Sn3SbTe2 [Immm] was studied in r2SCAN+rVV10, where its unscreened plasma frequency along a equals 4.44 eV, its b-axis plasma frequency equals 6.10 eV, its ωp,c equals 4.41 eV and its largest principal value of the plasma frequency tensor equals 6.10 eV.
In5S7 [C2/m] was studied in DFT (r2SCAN), where its unscreened plasma frequency along a equals 1.43 eV, its b-axis plasma frequency equals 3.50 eV and its ωp,c equals 0.50 eV.
InTe3 [Im-3m] was studied in r2SCAN+rVV10, where its unscreened plasma frequency along a equals 7.65 eV, its b-axis plasma frequency equals 7.65 eV, its ωp,c equals 7.65 eV and its largest principal value of the plasma frequency tensor equals 7.65 eV.
Within r2SCAN+rVV10, KBaHgSbO6 [F-43m] is found to have an unscreened plasma frequency along a of 2.57 eV, a b-axis plasma frequency of 2.57 eV, an ωp,c of 2.57 eV and a largest principal value of the plasma frequency tensor of 2.57 eV.
Within r2SCAN+rVV10, Cs3In5Cl12 [Im-3m] is found to have an unscreened plasma frequency along a of 2.99 eV, a b-axis plasma frequency of 2.99 eV, an ωp,c of 2.99 eV and a largest principal value of the plasma frequency tensor of 2.99 eV.
Within r2SCAN+rVV10, CsRb2BaBi4O12 [P4/mmm] is found to have an unscreened plasma frequency along a of 2.92 eV, a b-axis plasma frequency of 2.92 eV, an ωp,c of 2.73 eV and a largest principal value of the plasma frequency tensor of 2.92 eV.
CaInSe2 [Fd-3m] was studied in r2SCAN+rVV10, where its unscreened plasma frequency along a equals 2.01 eV, its b-axis plasma frequency equals 2.01 eV, its ωp,c equals 2.01 eV and its largest principal value of the plasma frequency tensor equals 2.01 eV.
Within r2SCAN+rVV10, InSb2O6 [P-31m] is found to have an unscreened plasma frequency along a of 3.50 eV, a b-axis plasma frequency of 3.50 eV, an ωp,c of 2.08 eV and a largest principal value of the plasma frequency tensor of 3.50 eV.
Within r2SCAN+rVV10, Li5Te4F [I-4] is found to have an unscreened plasma frequency along a of 1.00 eV, a b-axis plasma frequency of 1.00 eV, an ωp,c of 9.03 eV and a largest principal value of the plasma frequency tensor of 9.03 eV.
Within r2SCAN+rVV10, HfSiTe [P4/nmm] is found to have an unscreened plasma frequency along a of 4.42 eV, a b-axis plasma frequency of 4.42 eV, an ωp,c of 1.25 eV and a largest principal value of the plasma frequency tensor of 4.42 eV.
TiWO4 [Cmcm] was studied in r2SCAN+rVV10, where its unscreened plasma frequency along a equals 1.95 eV, its b-axis plasma frequency equals 1.47 eV, its ωp,c equals 2.73 eV and its largest principal value of the plasma frequency tensor equals 2.73 eV.
Au2Hg [Immm] was studied in r2SCAN+rVV10, where its unscreened plasma frequency along a equals 9.15 eV, its b-axis plasma frequency equals 9.22 eV, its ωp,c equals 9.34 eV and its largest principal value of the plasma frequency tensor equals 9.34 eV.